{"compound": "gas-phase EI fragmentation InCl2(AsH3) + e⁻ → [InCl(AsH3)]⁺ + Cl + 2e⁻", "method": "PBE0-D3(BJ)//ωB97X-D3(BJ)", "remark": "not checked against measurements", "thermochemical threshold at 0 K [eV]": 10.36}
{"compound": "electron-induced fragmentation of a free Si(NiPr2) molecule into a singly charged silicon cation, neutral NiPr2 and 2 outgoing electrons", "method": "ωB97M-V//ωB97X-D3(BJ)", "remark": "not checked against measurements", "thermochemical threshold at 0 K [eV]": 11.78}
{"compound": "gaseous Si(nPr)Cl⁺", "system": "doublet, cation of: chloro(propyl)silicon", "method": "ωB97X-D3(BJ)", "energy of zero-point vibrations [eV]": 2.601}
{"compound": "wurtzite AlN", "system": "C at the N position, charge +1, spin 1, about C1 symmetry, nucleus: N with 4 Al at 1.87 to 1.90 Å, 3.05 Å from the atom with the most spin", "method": "r²SCAN on HSE06 geometries", "¹⁴N nuclear quadrupole coupling constant [MHz]": 0.37, "N↑ − N↓ in the atom's Voronoi cell [electrons]": 0.063}
{"compound": "diamond cubic Si", "system": "substitutional N atom paired with a substitutional Au atom, charge 0, C3v symmetry, local vibrational mode: the only one, 2-fold degenerate", "method": "RPBE at r²SCAN's lattice", "remark": "the ground state's spin is unsure; another spin is lower in r2SCAN", "harmonic wavenumber for a supercell of 64 lattice sites with single-k-point sampling [1/cm]": 615}
{"compound": "electron-induced heterolytic cleavage MoBr2(CO)2 → MoBr(CO)2⁺ + Br⁻ in the gas phase", "method": "CCSD(T)//ωB97X-D3(BJ)", "remark": "not checked against measurements; a ground state's spin is unsure", "thermochemical threshold at 0 K [eV]": 7.99}
{"compound": "a shorted capacitor of wurtzite Al0.67Sc0.33N (0001) between Al(111) electrodes", "system": "8 cation planes thick, ordered alloy with zigzag chains of the rarer cation, fcc Al strained to fit the film, abrupt single-domain model, with 2/3 N added for each outermost cation at its top interface, at the bottom electrode", "method": "RPBE on r²SCAN+rVV10 geometries", "remark": "the same calculation in r2SCAN+rVV10 missed its lab check; an electrode reconstructed; includes any change in the interface's bonding", "electron barrier change ΔΦ_n upon polarization switching (away from the electrode minus toward it) [eV]": -0.08}
{"compound": "gaseous NiCl2⁻", "system": "doublet, anion of: nickel dichloride", "method": "ωB97X-D3(BJ)", "energy of zero-point vibrations [eV]": 0.055}
{"compound": "gaseous SiMe(NEt2)", "system": "name: (diethylamido)(methyl)silicon", "method": "ωB97M-V//ωB97X-D3(BJ)", "remark": "not checked against measurements", "VIE [eV]": 7.90, "adiabatic ionisation potential (AIP) [eV]": 7.43}
{"compound": "α-cristobalite SiO2(101) with 4.9 Si-H per nm²", "system": "reaction Ru(tmm)(CO)3 → Ru(tmm)(CO)2* + CO (Ru(tmm)(CO)3 = tricarbonyl(trimethylenemethane)ruthenium), 1.63 nm² cell", "method": "r²SCAN+rVV10", "net Bader charge of the reacting O atom at the TS [e]": -1.68, "net Bader charge of the reacting Ru atom at the TS [e]": 0.83, "net Bader charge of the reacting C atom at the TS [e]": 1.17}
{"compound": "CH3CH(ads) → CH3(ads) + CH(ads) on Mo(111)", "method": "harmonic transition-state theory on rev-vdW-DF2", "remark": "this method missed its lab check on barriers", "log10(k_f/s⁻¹) at 200 °C": 5.0, "log10(k_f/s⁻¹) at 300 °C": 6.3, "log10(k_f/s⁻¹) at 400 °C": 7.2, "log10(k_rev/s⁻¹) at 300 °C, per site at unit coverages": 0.9}
{"compound": "ZrBr", "space_group": "R-3m, No. 166", "system": "r2SCAN-relaxed structure", "method": "r²SCAN", "remark": "without dispersion, so weakly bound layers or chains may lie too far apart; its Fermi surface is small, so slight doping could change this greatly; it has a gap, or nearly one, in some functional, so may be no metal", "ρ₀λ product along a (constant mean free path approximation) [×10⁻¹⁶ Ω m²]": 247, "(ρ₀λ)_c, constant mean free path [×10⁻¹⁶ Ω m²]": 9070, "constant-mean-free-path ρλ (harmonic mean over the three principal axes) [×10⁻¹⁶ Ω m²]": 366}
{"compound": "gas-phase reaction MoO(NH2)4 → MoO(NH2)3 + NH2", "method": "r²SCAN-D4//PBE0-D3(BJ)", "remark": "not checked against measurements", "bond dissociation energy at 298 K (as an enthalpy) [kJ mol⁻¹]": 216.6}
{"compound": "Sn in place of one Si atom 0.4 Å below the Si-terminated TaSi2(10-12) surface", "method": "rev-vdW-DF2", "height h of Sn above the top atoms of the bare surface [Å]": 0.14, "off-center displacement of Sn [Å]": 0.51, "closest tin–silicon contact distance [Å]": 2.81, "closest tin–tantalum contact distance [Å]": 2.94, "Bader charge on Sn [e]": -0.05, "largest shift in a host atom's position [Å]": 0.06}
{"compound": "isolated slab with 8 metal-atom layers built from bulk P21/c HfO2 in the (011) orientation", "system": "relaxed in-plane lattice parameters, as-cut surface areas, clean surfaces", "method": "HSE06 on r²SCAN+rVV10 geometries", "remark": "this method missed its lab check; the k-mesh can miss a band edge", "average bulk-referenced IP of the two surfaces [eV]": 7.11}
{"compound": "gaseous HI", "system": "10 Pa diluted in 100 Pa N2", "method": "unimolecular rate theory on PBE0-D3(BJ)", "remark": "the same calculation in ωB97M-V missed its lab check on main-group rates", "upper bound on the total one-step unimolecular decomposition rate constant, as log10(k/s⁻¹), at 100 °C": -32.6, "upper bound on the total one-step unimolecular decomposition rate constant, as log10(k/s⁻¹), at 200 °C": -24.3, "upper bound on the total one-step unimolecular decomposition rate constant, as log10(k/s⁻¹), at 300 °C": -18.9, "upper bound on the total one-step unimolecular decomposition rate constant, as log10(k/s⁻¹), at 400 °C": -15.1}
{"compound": "gas-phase reaction between SiH3I and atomic H yielding SiH3 and HI by abstraction", "method": "ωB97M-V//ωB97X-D3(BJ)", "Eckart transmission coefficient for the highest-energy transition state at 100 °C": 1, "Eckart transmission coefficient for the highest-energy transition state at 200 °C": 1, "Eckart transmission coefficient for the highest-energy transition state at 300 °C": 1, "Eckart transmission coefficient for the highest-energy transition state at 400 °C": 1}
{"compound": "F occupying the oxygen site in amorphous 5:1:6 In-Ga-Zn oxide", "system": "site average", "method": "r²SCAN", "remark": "a learned potential made the glass; not checked against measurements; the sites that gave a value needn't be typical", "reaction energy ΔE for V_O (charge +2) + ½F2 → filled site (charge +1) with E_F at the conduction band minimum (negative if favourable) [eV]": -4.15}
{"compound": "gaseous RhMeCl⁺", "system": "cation of: chloro(methyl)rhodium", "method": "ωB97M-V//ωB97X-D3(BJ)", "2S+1 (ground state)": 3}
{"compound": "rutile-phase TiO2 containing 2 Al in place of Ti and 1 vacant O site per 8 formula units", "system": "epitaxial (001) film at a biaxial strain of 0%, most stable of the arrangements tested, Cm phase, in the ideal rutile frame with a ≤ b", "method": "LDA", "remark": "the same calculation in r2SCAN+rVV10 missed its lab check; r2SCAN+rVV10 missed a lab check of how strain shifts anatase's soft mode; undoped rutile TiO2 comes out much too soft", "frequency of the a-polarised soft phonon [1/cm]": 271, "frequency of the b-polarised soft phonon [1/cm]": 271, "soft-mode frequency along the c axis [1/cm]": 126, "fraction of the a-axis ionic permittivity due to the soft mode": 0.11, "b-axis soft-mode contribution normalized to the b-axis ionic dielectric constant": 0.11, "fraction of the c-axis ionic permittivity due to the soft mode": 0.13}
{"compound": "clean W(110)", "system": "full inhibitor layer of methanesulfonic acid (bound by MeSO3H → CH3SO3* + ½ H2), 1.48 nm² surface unit cell, packing density 6.1 molecules/nm²", "method": "RPBE//r²SCAN+rVV10", "remark": "r2SCAN+rVV10 missed its lab check on layers' densities and losses", "mean ΔE_rxn per molecule [eV]": -0.58, "reaction energy of putting back the most weakly held molecule [eV]": 1.41}
{"compound": "Si2H6 on the bare surface of amorphous InGaZnO4", "system": "coverage 0.86 per nm², reacted: split into SiOH3 (with O from the surface, unbound) and SiH3 (on O), 1 Si-Si bond opened", "method": "RPBE-D3//r²SCAN+rVV10", "remark": "not checked against measurements; one small patch, and a learned potential made the glass; other products may be lower", "reactive adsorption energy from the gas (negative if exothermic) [eV]": -2.48}
{"compound": "neutral Ge atom interacting with a neutral Os atom in vacuum", "system": "lowest electronic state found, relative to the separated-atom limit", "method": "scalar-relativistic LDA", "remark": "not checked against measurements", "E_int at R = 0.35 Å [eV]": 8367.5, "E_int at R = 0.4 Å [eV]": 5692.5, "E_int at R = 0.45 Å [eV]": 4005.8, "E_int at R = 0.5 Å [eV]": 2874.8, "E_int at R = 0.6 Å [eV]": 1501.6, "E_int at R = 0.7 Å [eV]": 822.2}
{"compound": "splitting of a free HfCl4(OH2) molecule into neutral HfCl3(OH2) and Cl fragments", "method": "ωB97M-V//ωB97X-D3(BJ)", "remark": "not checked against measurements", "ΔE_diss(0 K) [eV]": 5.14}
{"compound": "Ir(EtCp) adsorbed on Ir(111)", "method": "rev-vdW-DF2", "nearest-neighbour distance from adsorbate Ir to surface Ir [Å]": 2.53, "d_max(C-C) within the adsorbate [Å]": 1.53, "length of the longest Ir-C bond within the adsorbed species [Å]": 2.25}
{"compound": "gaseous HfF4", "system": "name: hafnium tetrafluoride", "method": "binary-encounter-Bethe (BEB) theory on Hartree-Fock orbitals with an ωB97M-V threshold", "remark": "not checked against measurements; its ionization threshold is unsure; Hartree-Fock's electronic state may differ from DFT's", "σ_ion (total, electron impact, 500 eV) [Å²]": 4.46, "σ_ion (total, electron impact, 1000 eV) [Å²]": 2.86}
{"compound": "decomposition of adsorbed Mo(NH)(OH)Cl to adsorbed Mo(OH)Cl and NH over the Mo/N-terminated (001) surface of β-Mo2N", "method": "rev-vdW-DF2", "remark": "this method puts whole depositions too far uphill", "surface reaction energy ΔE, each adsorbate in its own cell [eV]": -0.01}
{"compound": "amorphous Si3N4", "system": "one Ne atom, at one cell's bottleneck, in a ring of 5 Si and 5 N atoms, centred 1.28 Å from the nearest atom of the undisturbed glass, closest contact Ne to Si 2.08 Å", "method": "transition-state theory on r²SCAN+rVV10", "remark": "not checked against measurements; a learned potential made the glass; bonds of the glass change; uncertain by an order of magnitude or more; a real film may be far more permeable", "decimal logarithm of the permeability P (mol m⁻¹ s⁻¹ Pa⁻¹) of that simulation cell in the dilute-gas limit at 25 °C": -90.3, "decimal logarithm of the permeability P (mol m⁻¹ s⁻¹ Pa⁻¹) of that simulation cell in the dilute-gas limit at 200 °C": -62.2, "decimal logarithm of the permeability P (mol m⁻¹ s⁻¹ Pa⁻¹) of that simulation cell in the dilute-gas limit at 400 °C": -47.9, "decimal logarithm of the permeability P (mol m⁻¹ s⁻¹ Pa⁻¹) of that simulation cell in the dilute-gas limit at 900 °C": -33.5}
{"compound": "gaseous GeBrI2", "system": "name: bromodiiodogermyl radical", "method": "r²SCAN-D4//ωB97X-D3(BJ)", "remark": "not checked against measurements; probably a little low, as the bonds to iodine come out too short", "vertical electron affinity EA_v [eV]": 2.88, "vertical detachment energy (VDE) of the anion [eV]": 3.93}
{"compound": "S at the Σ27 (115)[1-10] symmetric tilt grain boundary in fcc Cu", "system": "substitutional solute on the Cu site, 3.01 atoms nm⁻²", "method": "r²SCAN + Landauer transport", "remark": "this method missed its lab check on pure metals' clean boundaries; may depend on the cell's size; the solute changed the boundary's structure; may not be converged", "Δγ_GB (specific resistance change from the clean GB) [fΩ m²]": 0.252, "specific resistance [fΩ m²]": 0.373, "mean probability of electron backscattering at the interface [%]": 29.7, "Landauer conductance per unit cross-sectional area [×10¹⁵ S/m²]": 0.7942}
{"compound": "step TiI2* + H* → TiI* + HI* on the Al-terminated γ-TiAl(110) surface", "method": "optB88-vdW//rev-vdW-DF2", "remark": "this method puts whole depositions too far uphill", "surface reaction energy ΔE, each adsorbate in its own cell [eV]": 2.37}
{"compound": "gallium zinc oxide (amorphous, 1 Ga per 1 Zn)", "system": "O atom (bonded to 1 Ga and 3 Zn; 3.93 Å from the defect) at interstitial H (charge -1; as a hydroxyl; nearest metals Ga at 2.2 Å, Ga at 2.4 Å, Zn at 2.4 Å, Zn at 2.6 Å and Zn at 2.7 Å)", "method": "r²SCAN", "remark": "not checked against measurements; a learned potential made the glass; metals trap two of the electrons, and in HSE06 such forms are almost never as stable as charge +1; includes a lasting rearrangement of the glass; without the cell's charged background, about 0.2 eV higher per unit of positive charge; with the core hole its sign may differ", "initial-state O 1s binding energy relative to the average for oxygen in the defect-free film [eV]": 0.15, "ΔE_B(O 1s, initial state) with respect to the same site in the defect-free cell [eV]": -0.12}